Computed values

| crystal | functional | reactant Bi-O distance to the leaving group [Å] | sum of Wiberg-Mayer bond orders to the leaving ligand | compliance-based force constant of the bond that breaks [N/m] | sum of Bader atomic charges over the leaving ligand in the reactant [e] | unrelaxed electronic dissociation energy [kJ mol⁻¹] |
|---|---|---|---|---|---|---|
| gas-phase reaction BiCl2(OEt) → BiCl2 + OEt | PBE0-D3(BJ) | 2.026 | 0.81 | 297 | -0.55 | 284 |